Calculated properties

r2SCAN+rVV10 gives melt-quenched amorphous germanium zirconium bismuth oxide (Zr/(Ge+Zr+Bi) = 0.22, Bi/(Ge+Zr+Bi) = 0.19) (remark: a learned potential made the glass) a ρ of 5.130 g cm⁻³, a Young's modulus of 62.6 GPa, a mean number of nearest neighbours around a cation of 4.83, a mean bond distance of 1.976 Å and a formation energy per atom of -2.10 eV per atom.
r2SCAN+rVV10 gives melt-quenched amorphous silicon boron lanthanum titanium oxide (B/(Si+B+La+Ti) = 0.21, La/(Si+B+La+Ti) = 0.15, Ti/(Si+B+La+Ti) = 0.15) (remark: a learned potential made the glass) a ρ of 3.216 g cm⁻³, a Young's modulus of 66.5 GPa, a mean number of nearest neighbours around a cation of 4.45, a mean bond distance of 1.856 Å and a formation energy per atom of -3.06 eV per atom.
r2SCAN+rVV10 predicts that melt-quenched amorphous silicon yttrium magnesium oxide (Y/(Si+Y+Mg) = 0.36, Mg/(Si+Y+Mg) = 0.09) (remark: a learned potential made the glass) has a ρ of 3.590 g cm⁻³, a Young's modulus of 96.9 GPa, a mean number of nearest neighbours around a cation of 5.03, a mean bond distance of 1.994 Å and a formation energy per atom of -3.31 eV per atom.
r2SCAN+rVV10 predicts that melt-quenched amorphous ITO (In:Sn = 75:25) (remark: a learned potential made the glass) has a ρ of 6.809 g cm⁻³, a Young's modulus of 108 GPa, a mean number of nearest neighbours around a cation of 5.69, a mean bond distance of 2.134 Å and a formation energy per atom of -1.77 eV per atom.